| compound | symmetry | method | mean bond length between the Fe site and its 6 nearest neighbours [angstrom] |
|---|---|---|---|
| FeHgPd2O4 | C2/m | LDA | 1.872 |
| FeLiAs2O7 | C2 | GGA-PBE | 2.029 |